gas-phase dissociative electron attachment e⁻ + V(OiPr)3 → V(OiPr)2⁻ + OiPr; PBE0-D3(BJ)//ωB97X-D3(BJ) (remark: not checked against measurements); thermochemical onset at 0 K 3.21 eV
HF adsorbed on fluorinated α-Al2O3(1-102), with 8.2 terminal F and 8.2 bridging F per nm², coverage 0.82 per nm², intact; r2SCAN+rVV10 (remark: not checked against measurements; partly dissociated, with a bond stretched by over 18%; the surface is metastable, as it has a lower form; a bond of the surface opens); electronic adsorption energy ΔE_ads, exothermic negative -1.49 eV
gas-phase reaction Co(EtCp)2 + H2 → Co(EtCp)H + EtCpH; ωB97M-V//PBE0-D3(BJ) (remark: not checked against measurements; a ground state's spin is unsure; the products need a change of spin; oxidative addition wasn't searched); one-step enthalpic barrier at 298 K, measured from the isolated reactants 157.1 kJ mol⁻¹; activation Gibbs energy ΔG‡ at 298 K and 1 bar for a single step, with separated reactants as the zero of energy 188 kJ mol⁻¹; activation Gibbs energy ΔG‡ at 500 K and 1 bar for a single step, with separated reactants as the zero of energy 212 kJ mol⁻¹; activation Gibbs energy ΔG‡ at 700 K and 1 bar for a single step, with separated reactants as the zero of energy 237 kJ mol⁻¹
initially bare TiN(100), then modified (N replaced by 3 Cl: 1.4 per nm²), recoil ejection of Cl from the surface, PKA: Cl with 4 Cl–Ti bonds to the surface, depth from topmost atom: 0.95 Å, direction: outward normal, cell: 0.71 nm², temperature: 0 K; r2SCAN molecular dynamics (remark: not checked against measurements); estimated residual outward kinetic energy of Cl after escape, for a recoil energy of 5.047 eV 0.32 eV; estimated residual outward kinetic energy of Cl after escape, for a recoil energy of 6.718 eV 1.94 eV
isolated neutral Kr–Sr atom pair, state: lowest found, energy reference: free atoms; scalar-relativistic MP2 (remark: not checked against measurements); interaction potential at an internuclear distance of 0.7 Å 688.7 eV; interaction potential at an internuclear distance of 0.8 Å 435.2 eV; interaction potential at an internuclear distance of 0.9 Å 290.0 eV; interaction potential at an internuclear distance of 1 Å 198.8 eV; interaction potential at an internuclear distance of 1.3 Å 70.88 eV; interaction potential at an internuclear distance of 1.4 Å 50.54 eV
hydroxylated monoclinic HfO2(-111), with 2.3 terminal OH and 2.3 bridging OH per nm², surface O atom (bonded to 3 Hf, and to Hf of the adsorbate; 1.2 Å below the adsorbate-free surface's top heavy atom) beside the adsorbed product of the step O-Hf(NMe2)3* + O3 → O-Hf(NMe2)2(NMeCH2-OOOH)* (earlier: Hf(NMe2)4 binds at O-H and loses NMe2 as HNMe2), coverage 0.76 per nm²; PBEsol ΔSCF on r2SCAN+rVV10 geometries (remark: its lab check passed, but had no case like this; the product may have lower forms); O 1s binding energy (referenced to the vacuum level of the adsorbate-free surface, calibrated to one measured line) 535.13 eV; ΔE_B(O 1s) relative to the substrate line -0.22 eV
gaseous Ru(chd)(CO)3⁺, doublet, cation of: tricarbonyl(1,3-cyclohexadiene)ruthenium; ωB97X-D3(BJ); zero-point energy E_ZP 4.142 eV
surface-bound CH2CNH on silicon-terminated CoSi2(111); rev-vdW-DF2; N–H bond length in the adsorbate 1.03 angstrom